cubic CdSe (space group No. 216) by SevenNet-0 (machine-learned potential) -> formation enthalpy -0.63 eV per atom [measured: CdSe (α, P63mc): formation enthalpy = -146.2 kJ/mol (298.15 K, vapour pressure)]
monoclinic ordered Cd0.5Mg0.5Se0.375Te0.625 (space group No. 6) by HSE06@PBE -> calculated bandgap energy 1.85 eV
triclinic LaScTa2O8 (space group No. 1), phosphorus substitutional on oxygen (P_O) (site 3 of 8), 1 in every 16 substituted by LDA (remark: doubtful: it includes the strain energy of another functional's geometry) -> substitution energy 6.28 eV
orthorhombic ordered TiSi0.5Ge0.5 (space group No. 47), neutral silicon vacancy (V_Si), 32 atoms per supercell, pure elements as reference by MACE-MPA-0 (machine-learned potential) -> formation energy 1.64 eV
1T-HfSe2, nanosheet, thickness of 2 layers by HSE06 -> calculated bandgap energy 1.10 eV [measured: bulk HfSe2 (P-3m1): band gap = 1.13 eV]
RuAg (space group R-3m) by AM05 -> V/N 14.7 Å³/atom
Li2TaNbO6 (space group R3), neutral Nb-on-Ta antisite, 40-atom cell by HSE06@PBE -> calculated width of the largest electronic gap close to EF 5.933 eV, calculated energy separation between the highest filled and lowest empty states 5.933 eV
tetragonal Ni2Cu (space group No. 139), (1 0 0) face, 6.2 Å thick film by PBE (remark: doubtful: it includes the strain energy of another functional's geometry) -> surface energy σ 2.01 J/m^2
tetragonal InTe (space group No. 140), (1 0 1) face, 10.8 Å thick film by PBEsol -> work function 4.24 eV
monoclinic ordered Mg0.2Cd0.8S0.2Te0.8 (space group No. 8), (0 1 0) face, 4.6 Å thick film by PBE -> conduction band minimum below the vacuum level 3.50 eV
trigonal WMo2 (space group No. 164), (0001) face, 13.6 Å thick film by r2SCAN -> surface energy σ 3.33 J/m^2
β-Ge3N4 (space group P63/m), C substituting for N (site 2 of 2), 1 in 16 by PBE -> calculated width of the largest electronic gap close to EF 0.810 eV, calculated energy separation between the highest filled and lowest empty states 0.639 eV
trigonal InGaAlP3 (space group No. 156) by LAK -> mh* (harmonic average over directions) 0.312 mₑ
tetragonal ordered Sn0.25Ge0.125Si0.625 (space group No. 111), neutral silicon vacancy (V_Si) (next to 1 Ge, 1 Si and 2 Sn), 32 atoms per supercell, pure elements as reference by optB88-vdW (remark: doubtful: it includes the strain energy of another functional's geometry) -> formation energy 1.59 eV
trigonal ordered Zr0.5Ti0.5SSe (space group No. 156), bromine substitutional on sulfur (Br_S) (next to 3 Ti), 1 in every 8 substituted by r²SCAN+D3(BJ)-ATM -> substitution energy -0.20 eV
monoclinic Cu2GeSe3 (space group No. 9), neutral copper vacancy (V_Cu) (site 1 of 2), 36 atoms per supercell, pure elements as reference by PBE -> formation energy 0.33 eV
rhombohedral PbSnSeTe (space group No. 160), bismuth substitutional on tellurium (Bi_Te), 1 in every 7 substituted by PBEsol -> lattice constant a 4.377 Å, c 21.52 Å, avg. dopant–NN distance (6 neighbors) 3.124 Å, relative change in volume per atom -0.666 %
antifluorite Li2Se, (1 1 1) face, 17.4 Å thick film by HSE06@PBE -> conduction band minimum below the vacuum level 1.13 eV
rhombohedral BiIn3O6 (space group No. 146), neutral indium vacancy (V_In) (site 1 of 3), 30 atoms per supercell, pure elements as reference by PBEsol -> formation energy 5.52 eV
trigonal ordered W0.5Mo0.5SeTe (space group No. 156), neutral tellurium-on-selenium antisite (Te_Se) (next to 3 Mo), simulation box of 24 atoms by PBE+D3(BJ) -> mean radial shift ⟨Δr⟩ of the defect's first neighbours (negative if inward) 0.051 Å, maximum host-atom displacement Δr_max 0.051 Å
WMoS2Se2 (space group Pm), Sb substituting for Se (site 1 of 4), 1 in 8 by optB88-vdW (remark: doubtful) -> net magnetic moment of the simulation cell (spin only) 0.009 μ_B, max. atomic spin moment ms 0.002 μ_B
tetragonal MoCoNiCu (space group No. 119) by PET-OMat-S (machine-learned potential) -> lowest optical phonon frequency at Γ (imaginary shown as negative) 167.3 cm⁻¹
FeCo2Ni2, slab cut parallel to the (100) plane, around 11 Å in thickness, indices relative to the ordered structure's axes by PBEsol -> average DOS within approximately ±0.2 eV of the Fermi level 1.163 states/eV per atom, spin polarisation in the vicinity of the Fermi level -71.67 %, max. atomic spin moment ms 2.633 μ_B
Bi4Sb4S6TeSe5 (space group Pm) by PBE+D3(BJ) -> electron effective mass m* 0.18 mₑ
TiO2-II (space group Pbcn), (010) surface, 11.0 Å film by PBEsol -> average nearest-neighbor distance 1.842 Å, vertical distance between the film's topmost and bottommost nuclei 9.791 Å, shortest nearest-neighbor distance 1.797 Å
tetragonal ordered SrSe0.5S0.5 (space group No. 123) by r²SCAN0 (remark: doubtful: it includes the strain energy of another functional's geometry) -> excess enthalpy over a mechanical mixture of Fm-3m SrS and Fm-3m SrSe 14.05 meV atom⁻¹
WSeTe, neutral selenium vacancy (V_Se) in a sheet, simulation box of 36 atoms by PBEsol (remark: doubtful) -> E_vac − E_VBM 5.35 eV
AgCuIn4 (space group I422), neutral Cu vacancy, 24-atom cell by r2SCAN -> average DOS within approximately ±0.4 eV of the Fermi level 0.398 states/eV per atom
Bi2TeSSe, nanosheet by r²SCAN+D3(BJ) (remark: doubtful: it includes the strain energy of another functional's geometry) -> mixing energy relative to isostructural Bi2Te2Se and Bi2S2Se sheets 34.84 meV atom⁻¹
hexagonal RuRh (space group No. 187), (11-20) face, 4.0 Å thick film by RPBE (remark: doubtful: it includes the strain energy of another functional's geometry) -> surface energy σ 2.58 J/m^2
monoclinic TaNbW2S7O (space group No. 8) by PBEsol (remark: doubtful: the cell and its end members may not have kept one structure) -> excess enthalpy over a mechanical mixture of Cmm2 TaNbW2O8 and Cmm2 TaNbW2S8 45.10 meV atom⁻¹
rhombohedral ordered Sn0.5Ge0.5Se0.5Te0.5 (space group No. 160), (11-20) face, 6.3 Å thick film by HSE06@PBE -> calculated bandgap energy 0.97 eV